First-principles data

* α-quartz O2Si, substitutional N on the O site paired with substitutional Ga on the Si site, charge -1, C1 symmetry, local vibrational mode: the only one, mainly a stretch of Si-N, in a phonon gap: PBEsol at r2SCAN's lattice (remark: its lab check passed, but had no case like this) harmonic wavenumber 966 cm-1
* amorphous TiO2 with 4.1 OH/nm², reaction O-H* + Hf(NMe2)4 → O-Hf(NMe2)3* + HNMe2 (Hf(NMe2)4 = tetrakis(dimethylamido)hafnium) at a full inhibitor layer of butylphosphonic acid (bound by BuPO3H2 + OH* → PC4H10O3* + H2O; 3.4 per nm²), less one molecule per cell,, 1.46 nm² surface unit cell: r2SCAN+rVV10 (remark: not checked against measurements; one patch of a glass that a learned potential made; the reference layer relaxed to a lower form; the separated products may be too high) ΔE_rxn (separated reactants → separated products) 0.86 eV
* Si(001)-2×1 with H background coverage around the reaction site and one P atom just beneath that site, reaction Cl* + H* → HCl(g) (recombinative desorption) at the two atoms of one dimer (Si-Cl and Si-H), surface cell area 2.36 nm²: transition-state theory on RPBE//r2SCAN+rVV10 (remark: r2SCAN+rVV10 missed its lab check on barriers) log10 of the rate coefficient for crossing the barrier, in s⁻¹, at 400 °C 0.6, log10 of the rate coefficient for crossing the barrier, in s⁻¹, at 600 °C 3.6, log10 of the rate coefficient for crossing the barrier, in s⁻¹, at 800 °C 5.6, log10 of the rate coefficient for crossing the barrier, in s⁻¹, at 1000 °C 6.9
* CN overlayer on δ-Ni2Si(100) with Ni termination (Miller indices for b < a < c), 1.05 nm² surface supercell: r2SCAN+rVV10//rev-vdW-DF2 (remark: not checked against measurements) mean formation energy per adsorbate at 6.7 per nm², referenced to CH4(g), NH3(g) and H2(g) 2.81 eV, mean formation energy per adsorbate at 7.6 per nm², referenced to CH4(g), NH3(g) and H2(g) 2.80 eV
* gas-phase reaction Cd(OH)2⁻ → Cd(OH) + OH⁻: ωB97M-V//ωB97X-D3(BJ) (remark: not checked against measurements) dissociation energy D_0 2.48 eV
* SiMe3(OMe) adsorbed on hydroxylated monoclinic ZrO2(-111), with 4.5 bridging OH per nm², 0.75 intact molecules per nm²: r2SCAN+rVV10 (remark: a bond of the surface opens) d_min(O_ads-Zr_surf) 2.38 Å, maximum change in Si–O bond length upon adsorption 0.056 Å, maximum change in C–O bond length upon adsorption 0.041 Å
* an isolated pair of neutral Co and Hf atoms, lowest electronic state found, head-on collision, by centre-of-mass energy: scalar-relativistic CCSD(T) (remark: not checked against measurements) r_min(E = 300 eV) 0.838 Å
* 2H-MoTe2 (space group P63/mmc) doped with 1.6×10²¹ cm⁻³ niobium occupying 12.5% of the molybdenum sites, bulk layered structure, periodically repeated neutral impurities, r2SCAN+rVV10 lattice of the pure host, spin-orbit coupling not included: LAK on r2SCAN+rVV10 geometries (remark: not checked against measurements) energy of the conduction valley at K relative to the band edge (undoped host) 0.171 eV, change on doping in the energy of the conduction valley at K relative to the band edge 0.029 eV, depth of the valence valley at K below the valence band edge (undoped host) 0.025 eV, change on doping in the depth of the valence valley at K below the valence band edge -0.034 eV
* gas-phase dissociation Ru(acac)(CO)2 → Ru(CO)2 + acac, acac: acetylacetonato: B2GP-PLYP-D3(BJ)//ωB97X-D3(BJ) (remark: not checked against measurements) ΔE_diss(0 K) 4.33 eV
* Ga vacancy with added 3 H near the interface of amorphous HfO2 on amorphous InGa3Zn2O8, within non-crystalline InGa3Zn2O8, 3.0 Å from interface no. 1: HSE06 (remark: one site in one model; the defect moves or rebonds away from this site; includes a wider rearrangement of the stack; not checked against measurements) dissociation energy into 3 separate interstitial H atoms 4.9 Å into amorphous InGa3Zn2O8 (positive if bound), Fermi level at the valence band maximum of amorphous InGa3Zn2O8 -2.59 eV
* interstitial H atom at the 3C-SiC(111)/tetragonal MoSi2(110) coincidence interface with Si termination on the SiC side, 0.71 nm² of interface per solute atom, surface cell ratio 4:9, relative rotation 0.1°, residual SiC strain -2% / -2.3%: PBEsol (remark: not checked against measurements; an idealized interface, with no sites tried inside the SiC) ground-state-site segregation energy from an interstitial site in bulk MoSi2 (negative if energetically favourable) -1.21 eV
* CSi (P63mc, No. 186), 4H, (10-11)[-12-10] shear, all other stress components relaxed: r2SCAN shear component of the Cauchy stress at an imposed shear strain of 1.4% 2.89 GPa, shear component of the Cauchy stress at an imposed shear strain of 3.5% 7.19 GPa, shear component of the Cauchy stress at an imposed shear strain of 7% 14.1 GPa, shear component of the Cauchy stress at an imposed shear strain of 10.5% 20.6 GPa, shear component of the Cauchy stress at an imposed shear strain of 14% 26.4 GPa, shear component of the Cauchy stress at an imposed shear strain of 17.5% 31.5 GPa
* TiN(111) covered by a complete O layer continuing the N sublattice, with H on one third of the O atoms, reaction O-H* + Hf(NMe2)4 → O-Hf(NMe2)3* + HNMe2 (Hf(NMe2)4 = tetrakis(dimethylamido)hafnium) at a full inhibitor layer of trimethoxy(propyl)silane (bound by Si(nPr)(OMe)3 + H* → SiC5H13O2* + CH4O; 1.8 per nm²), less one molecule per cell,, 1.62 nm² surface unit cell: rev-vdW-DF2//r2SCAN+rVV10 (remark: not checked against measurements) reaction energy before product desorption, relative to the separated reactants -1.83 eV
* amorphous 1:1:4 indium-gallium-zinc oxide, Ga atom (neighbours O at 1.84, 1.90 and 1.94 Å; nearest metal Zn at 2.76 Å; 1.66 Å from the defect) with the most spin in its sphere at an O vacancy (charge +1; the missing O was bonded to 1 Ga and 3 Zn; nearest metals Ga at 1.7 Å, Zn at 1.7 Å, Zn at 2.2 Å, Zn at 2.6 Å and Zn at 2.9 Å): r2SCAN (remark: a learned potential made the glass; this form is never the stable one in HSE06) site-projected s spin magnetisation (PAW sphere) 0.122 electrons, spin-up minus spin-down p occupancy of the atom's PAW sphere 0.126 electrons, d component of the site-projected spin magnetisation (PAW sphere) 0.000 electrons
* amorphous HfO2, reaction Hf-O + H2O → Hf-OH + H-O of one molecule with one Hf-O bond, at one 2.08 Å bond picked for a low transition state, with the attacked Hf bonded to 6 O, and the leaving O to 3 Hf at angles of 106° and 147° to the bond: r2SCAN+rVV10 (remark: barely checked against measurements; a learned potential made the glass; other bonds change too; probably about 0.2 eV too low, to judge by coupled cluster on molecules; the search is unsure in glasses with a metal; the attacked bond doesn't fully break) transition state energy ETS (referenced to the free gas and pristine glass) -0.77 eV, activation energy Ea from the lowest-energy pre-reaction state at the bond 0.56 eV
* glassy InGaZnO4, H atom (neighbours In at 1.97 Å (which has 5 O), In at 2.25 Å (5 O); nearest O at 2.64 and 2.79 Å) at an O vacancy holding one H (charge +1; as H on metal; the missing O was bonded to 3 In and 1 Ga; nearest metals In at 2.1 Å, In at 2.2 Å, Ga at 2.3 Å, In at 2.3 Å and Ga at 3.3 Å): HSE06 on r2SCAN geometries (remark: such values missed their lab check, which had only other elements; a learned potential made the glass) quadrupolar coupling C_Q(²H) 0.027 MHz, EFG asymmetry parameter η 0.48